DFT results

## low-cristobalite SiO2(101) (single-silanol coverage: 4.9 nm⁻²), band of the rock of CH3 bonded to C (mixed with the rock of CH3 bonded to N; the highest in wavenumber of 3 such; 4 modes per cell) at the reacting site after the step O-H* + Hf(NEtMe)4 → O-Hf(NEtMe)3* + HNEtMe, slab model with a cell area of 1.6 nm²
r2SCAN+rVV10 results
remark: not checked against measurements; the product may have lower forms
out-of-plane IR intensity per cell: 69 km/mol